DFT results

rev-vdW-DF2//r2SCAN+rVV10 run on stepped 4H-SiC(0001) surface with bilayer steps, H-terminated except at the reaction site, reaction SiH4(g) → SiH3* + H* (dissociative adsorption; SiH3 goes to the C atom and H to the Si atom) at an atom of a step's edge and a top atom bonded to it (bare C and bare Si), periodic surface cell, 2.62 nm² (remark: r2SCAN+rVV10 missed its lab check on barriers) finished: ΔE‡ (from the adsorbed state) = 0.19 eV, transition-state energy relative to the separated reactants = -0.22 eV, reverse activation barrier Ea(rev) = 2.27 eV